DFT results

Task: estimate the RPBE result for OH on clean CoSi2(111) with a Si-Co-Si trilayer termination (molecularly adsorbed at 0.91 per nm²) (remark: not checked against measurements).
Answer: electronic adsorption energy ΔE_ads, exothermic negative -3.38 eV

Task: estimate the r²SCAN+rVV10 result for a single V adatom on free-standing monolayer h-BN with a six-atom ring vacancy (where the adatom comes to rest).
Answer: q_Bader(V) 1.21 e, Hirshfeld-partitioned spin magnetization on V 2.61 μ_B, total magnetic moment 3 μ_B, minimum V–N separation 2.03 Å and minimum V–B separation 2.29 Å

Task: estimate the r²SCAN+rVV10 result for a Cl atom (bonded to Si of the surface) of reacted ZrCl4 (split into Cl3Zr (on O) and Cl (on Si)) on dried amorphous SiO2 substrate with exposed, strained silicon sites and 1.4 × 10¹⁴ free OH groups per cm² (adsorption density 0.69 nm⁻²) (remark: one small patch, and a learned potential made the glass; the surface is metastable, as it has a lower form; other products may be lower).
Answer: interatomic distance of the Cl-Si bond (adsorbate to substrate) 2.03 Å and vertical distance above the highest heavy atom of the adsorbate-free surface 0.3 Å

Q: What does r²SCAN+rVV10 give for wurtzite GaN alloyed with Y at 8.33% of the cation sites ((0001) growth plane, +2% biaxial strain, one quasi-random Ga44Y4N48 simulation cell, free of domain walls) (remark: not checked against measurements)?
A: The elastic stiffness constant C11 is 294 GPa, the elastic stiffness constant C12 is 111 GPa, the elastic stiffness constant C13 is 98 GPa, the elastic stiffness constant C33 is 303 GPa and the elastic stiffness constant C44 is 91 GPa.

Q: What does r²SCAN+rVV10 give for Zn and Si co-doped wurtzite Al0.75Sc0.25N (8.33% and 8.33% of cation sites, respectively) (zero stress, single Al28Sc12Si4Zn4N48 SQS, lowest-energy unconstrained switching path found, 48 f.u. reversed)?
A: The volume per cation at the transition state is 22.62 Å^3, the axial ratio c/a of the saddle-point configuration is 1.538 and the calculated bandgap energy (at the transition state) is 2.54 eV.

Q: What does r²SCAN+rVV10 give for MeSO3H adsorbed on hydroxylated α-Al2O3(0001), with 15.3 bridging OH per nm² (coverage 0.73 per nm², reacted: split into CH3SO3 (unbound) and H (on O), 1 O-H bond opened) (remark: not checked against measurements; other products may be lower)?
A: The adsorption energy with surface reaction, referenced to the gas-phase molecule (exothermic negative) is -1.52 eV.

Q: What does r2SCAN meta-GGA give for an O atom (bonded to 2 In and 1 Zn; 3.53 Å from the defect) at interstitial H (charge -1; as a hydroxyl; nearest metals Ga at 2.5 Å, Zn at 2.5 Å, Ga at 2.9 Å, Zn at 2.9 Å and Zn at 3.2 Å) in InGaZnO4 in a low-density amorphous state at 4.75 g/cm³ (remark: not checked against measurements; a learned potential made the glass; metals trap two of the electrons, and in HSE06 such forms are almost never as stable as charge +1; includes a lasting rearrangement of the glass; without the cell's charged background, about 0.2 eV higher per unit of positive charge; with the core hole its sign may differ)?
A: The O 1s binding energy shift in the initial-state approximation, relative to the O mean in the pristine film is -0.39 eV and the initial-state ΔBE(O 1s) vs. the same atom without the defect is -0.02 eV.

Q: What does RPBE on r²SCAN+rVV10 geometries give for a shorted capacitor of tetragonal (P4mm) BaTiO3 (001) between Pt(001) electrodes (16 cation planes thick, ending in TiO2 below and BaO above, fcc Pt strained to fit the film, abrupt single-domain model, polarized toward the top interface, reached by spontaneous reversal from the opposite polarity) (remark: not checked against measurements)?
A: The E⊥ in the film (normal to the film plane, negative if opposing P) is 1.9 MV/cm.

Task: estimate the r²SCAN+rVV10 result for a freestanding (101)-oriented HfO2 thin film 8 cation layers thick, cut from the ferroelectric orthorhombic Pca2_1 phase (polar c axis, 36 Å² surface cell with 3 H2O adsorbed per face and 1 H⁺ moved from the P+ face to the P− face) (remark: not checked against measurements).
Answer: d_avg(OH–cation) for 3-fold coordination at the positive polar surface 2.24 Å and mean atoms-in-molecules (AIM) charge of OH shared by 3 cations on the positively poled face -0.67 e

Q: What does rev-vdW-DF2 give for SiOH on Mo(110)?
A: The minimum bond length from adsorbed-species silicon to surface molybdenum is 2.45 Å, the intramolecular O–H bond length of the adsorbed species is 0.97 Å and the intramolecular O–Si bond length of the adsorbed species is 1.66 Å.

Q: What does r²SCAN+rVV10//rev-vdW-DF2 give for an adlayer of Al(CH3) on Rh(111) (1.01 nm² cell) (remark: not checked against measurements; the slab's lower magnetic state isn't used)?
A: The average formation energy per adsorbate with respect to solid Al, CH4 gas and H2 gas, 9.9 adsorbates/nm² is -1.28 eV and the average formation energy per adsorbate with respect to solid Al, CH4 gas and H2 gas, 11.9 adsorbates/nm² is -0.75 eV.

Q: What does r2SCAN meta-GGA give for a Zn atom (bonded to 4 O; 3.83 Å from the defect) at an O vacancy (charge +2; the missing O was bonded to 4 Zn; nearest metals Zn at 1.9 Å, Zn at 2.0 Å, Zn at 2.1 Å, Zn at 2.5 Å and Zn at 2.9 Å) in amorphous In-Zn oxide (In:Zn = 1:5) (remark: not checked against measurements; a learned potential made the glass; without the cell's charged background, about 0.2 eV higher per unit of positive charge; with the core hole its sign may differ)?
A: The Zn 1s binding energy shift in the initial-state approximation, relative to the Zn mean in the pristine film is -0.22 eV and the initial-state ΔBE(Zn 1s) vs. the same atom without the defect is 0.08 eV.

Q: What does DD-PBE0 on r²SCAN geometries give for an extra Cu atom in organosilicate glass (SiCOH) with one methyl group to each Si (Fermi level at mid-gap) (remark: not checked against measurements; the glass is a bond-switching model)?
A: The energetically favored charge state is 1 e.

Q: What does DFT-LDA give for a 5-layer stack of BN in Ab Ca Ab Bc Ca stacking (stacking written from the bottom layer up, anion sites capitalized) (remark: not checked against measurements; the LDA lacks long-range dispersion)?
A: The binding energy per pair of adjacent layers is 10.29 meV/Å^2.

Q: What does rev-vdW-DF2 give for CH on Ru(10-15)?
A: The net QTAIM charge on the adsorbate is -0.59 e, the ΔΦ_ads at an area of 1.35 nm² per adsorbate is -0.05 eV and the upper end of the adsorbate's harmonic vibrational spectrum is 2899 cm⁻¹.

Q: What does B2GP-PLYP-D3(BJ)//ωB97X-D3(BJ) give for the gas-phase dissociation Ir(CNMe) → Ir + CNMe (CNMe: methyl isocyanide) (remark: not checked against measurements)?
A: The bond dissociation energy at 0 K is 2.97 eV.

Q: What does ωB97M-V/C-PCM//B3LYP-D4 give for the wet-etch step in which HF in water breaks the Si-O bond of the SiO2 cluster model Si(OH)3-OSiH3 (associative pathway, 6 additional explicit waters, etchant concentration 1 mol/L) (remark: this method missed its lab check; the change with temperature is unreliable)?
A: The decadic logarithm of the Eyring–Polanyi rate per bond in s⁻¹ at 80 °C with etchant at 1 mol dm⁻³ is 1.0.

Task: estimate the ωB97M-V//ωB97X-D3(BJ) result for gaseous Mo(NtBu)Me⁺ (cation of: (tert-butylimido)(methyl)molybdenum).
Answer: ground state multiplicity M 3

Task: estimate the PBE0-D3(BJ)//ωB97X-D3(BJ) result for gaseous CF2I (name: difluoroiodomethyl radical) (remark: not checked against measurements).
Answer: IE_v 9.27 eV, vertical EA 0.85 eV, AEA 2.26 eV and vertical detachment energy (VDE) of the anion 3.29 eV

Task: estimate the optB88-vdW//r²SCAN+rVV10 result for the reaction HfCp(NMe2)3 → C11H22HfN3* + H* (by C-H scission; HfCp(NMe2)3 = (cyclopentadienyl)tris(dimethylamido)hafnium) at a full inhibitor layer of butylamine (bound by BuNH2 → C4H10N* + ½ H2; 6.1 per nm²), less one molecule per cell, on clean Cu(111) surface (simulation cell cross-section 1.48 nm²) (remark: not checked against measurements; a product has no bond to the surface, and might desorb; a surface atom is drawn up, over an unknown barrier).
Answer: reaction energy from the separated reactants to the adsorbed products 1.10 eV

Q: What does rev-vdW-DF2 give for a bilayer of H-MoSTe (S-Mo-Te from the bottom) on MoSe2 sliding from AbA BaB to AbA CbC stacking (sites lettered from the bottom, anions in capitals, strained to a common lattice) (remark: not checked against measurements; sensitive to the choice of valence shells)?
A: The interlayer adhesion energy in AbA BaB stacking is 22.63 meV/Å^2, the barrier height ΔE for sliding out of the AbA BaB registry is 19.31 meV per unit cell, the E_barrier/area for interlayer sliding from AbA BaB is 2.026 meV/Å^2, the lateral sliding barrier from the AbA CbC-stacked structure is 11.77 meV per unit cell and the maximum interlayer shear stress for sliding out of AbA BaB stacking is 472 MPa.

Q: What does B2GP-PLYP-D3(BJ)//ωB97X-D3(BJ) give for the gas-phase dissociative ionization e⁻ + MeCN → CH2CN + H⁺ + 2 e⁻ (parent molecule: acetonitrile) (remark: this method's mean absolute error is over its lab check's limit)?
A: The Eth (thermochemical, 0 K) is 17.62 eV.

Task: estimate the PBEsol (partly with r²SCAN force constants) + T-matrix and Boltzmann transport result for substitutional P on the Al site (P_Al) in aluminium nitride (charge state 0, 1×10²⁰ defects per cm³) (remark: the same calculation in r2SCAN missed its lab check).
Answer: average inverse relaxation time for phonon-defect scattering at 2 THz 4.3 ns⁻¹, average inverse relaxation time for phonon-defect scattering at 3 THz 55 ns⁻¹, average inverse relaxation time for phonon-defect scattering at 4 THz 320 ns⁻¹, average inverse relaxation time for phonon-defect scattering at 6 THz 89 ns⁻¹, average inverse relaxation time for phonon-defect scattering at 8 THz 120 ns⁻¹ and average inverse relaxation time for phonon-defect scattering at 12 THz 120 ns⁻¹

Task: estimate the PBE0-D3(BJ) result for the gas-phase reaction GeI4 + HF → GeFI3 + HI.
Answer: 298 K reaction enthalpy 33.4 kJ/mol and ΔS of reaction at T = 298 K and p = 1 bar 21 J/(mol K)

Task: estimate the ωB97M-V//ωB97X-D3(BJ) result for the gas-phase dissociation CoCp(CO)(N2)⁺ → Co(CO)(N2)⁺ + Cp (remark: not checked against measurements; the double hybrid and the other functionals disagree).
Answer: D(0 K) 2.94 eV

Q: What does r2SCAN meta-GGA give for an O atom (bonded to 2 In, 1 Ga and 1 Zn at 1.87 to 2.22 Å) in amorphous 3:2:1 indium-gallium-zinc oxide (defect-free, melt-quenched sample 2) (remark: such values missed their lab check; a learned potential made the glass)?
A: The ¹⁷O QCC (C_Q) is -1.33 MHz and the quadrupole asymmetry parameter η is 0.52.

Task: estimate the ωB97M-V//ωB97X-D3(BJ) result for the gas-phase dissociative electron attachment e⁻ + Mg(NEtMe)(OH) → Mg(NEtMe) + OH⁻ (remark: not checked against measurements).
Answer: Eth (thermochemical, 0 K) 3.05 eV

Q: What does DFT (PBEsol) give for L12 scandium trialuminide (remark: not checked against measurements)?
A: The squared Drude plasma energy is 33.3 eV².

Task: estimate the HSE06 hybrid DFT result for a vacancy of S in free-standing monolayer MoS2 (2H) under 2% biaxial tension (remark: may be a broken-symmetry spin state; such sites, shapes and spins missed their lab check).
Answer: M_tot (spin only, q = -1) 1 μ_B

Task: estimate the ωB97M-V//ωB97X-D3(BJ) result for the gas-phase dissociation dmp⁺ (rearranged) → (CH3)2NCH2CH2CH⁺ (rearranged) + H (parent molecule: 3-dimethylaminopropyl radical) (remark: not checked against measurements).
Answer: D(0 K) 4.13 eV

Q: What does HSE06 hybrid DFT give for a vacancy of O next to a vacancy of O in alpha-quartz GeO2 (space group P3121) (charge +1, spin 1/2, about C1 symmetry, nucleus: O with 2 Ge at 1.73 to 1.76 Å, 3.88 Å from the atom with the most spin) (remark: this charge is never the stable one)?
A: The local p-channel spin population (PAW-sphere projection) is 0.035 electrons.

Q: What does RPBE//r²SCAN+rVV10 give for the reaction Cu(HCOO)* + H* (on O) → Cu vacancy holding 1 H + Cu(HCOO)(g) at a top Cu atom (originally bonded to 1 O) on bare Cu2O(111) (1.24 nm² cell) (remark: not checked against measurements; its electronic state is in doubt)?
A: The E_des of the etch product is 2.33 eV.